Simulation summary

We ran r2SCAN meta-GGA on CoMnN2 in I-42d and found that its ΔHf is -0.25 eV/atom.
We ran r2SCAN meta-GGA on Ba3Sb2P4 in #9 and found that its ΔHf is -0.91 eV/atom.
We ran r2SCAN meta-GGA on SrCa2H6 in #62 and found that its cell volume per atom is 12.8 Å^3/atom.
We ran r2SCAN meta-GGA on Ti4Mn5NiSi2 in #38 and found that its ΔHf is -0.44 eV/atom.
We ran r²SCAN+rVV10 on InTaF8 in #2 and found that its magnetic moment per atom is 0.00 Bohr magnetons per atom.
When Sr5CaRu3H18 in #119 is calculated with r2SCAN meta-GGA, the reaction energy for H2 evolution is 2.08 eV per molecule and the first-step weight loss due to H2 release is 1.89 %.
We ran r2SCAN meta-GGA on TaW7Si16 in #139 and found that its magnetic moment per atom is 0.00 Bohr magnetons per atom.
When Hf3B in P42/n is calculated with r2SCAN meta-GGA, the ΔHf is -0.24 eV/atom.
We ran r2SCAN meta-GGA on Mg2MnWN4 in #31 and found that its magnetic moment per atom is 0.00 Bohr magnetons per atom.
When NiB3 in Pm-3 (compare: mixture) is calculated with BEEF-vdW, the E_f (BEEF-vdW) is -0.064 eV/atom, the Bayesian error estimate for the energy of formation (BEEF-vdW) is 0.040 eV/atom, the spread in the energy relative to the mixture of competing phases is 8 meV per atom and the ensemble probability of stability against decomposition into its competing phases is 0.00 %.
When NbPO5 in P42/m is calculated with DD-RSH-CAM with spin-orbit coupling, the calculated bandgap energy is 4.21 eV.
We ran r2SCAN meta-GGA on a (100) slab of Ba10Ni5O17 in #12 and found that its work function Φ is 2.21 eV.